DFT results

[r²SCAN] amorphous gallium-zinc oxide (2:1 Ga:Zn), O atom (bonded to 1 Ga and 2 Zn; 2.95 Å from the defect) at an O vacancy (charge +2; the missing O was bonded to 2 Ga and 2 Zn; nearest metals Ga at 2.2 Å, Zn at 2.4 Å, Ga at 2.4 Å, Zn at 2.7 Å and Zn at 2.8 Å) (remark: such values missed their lab check; a learned potential made the glass): oxygen-17 quadrupolar coupling C_Q = 4.30 MHz, electric field gradient asymmetry parameter = 0.79